First-principles data

Crystal	Space group	System	Method	Result
HfWSi	No. 62	V_Hf^0 defect, 24-site supercell	DFT (PBEsol)	near-Fermi-level density of states (DOS, window half-width ≈ 0.4 eV) 0.336 states/eV per atom
WNiAl2	No. 225	Mn_Ni defect, x_Mn = 12.5%	SCAN+rVV10	near-Fermi-level density of states (DOS, window half-width ≈ 0.4 eV) 0.722 states/eV per atom; electron spin polarization in an energy window around EF -1.43 %; largest on-site spin moment 3.106 μ_B
rock-salt hafnium monocarbide	No. 225	N_i^0 defect, 54-site supercell	DFT (PBEsol)	near-Fermi-level density of states (DOS, window half-width ≈ 0.4 eV) 0.179 states/eV per atom
VSbRh6	No. 123	-	OFR2	near-Fermi-level density of states (DOS, window half-width ≈ 0.4 eV) 0.719 states/eV per atom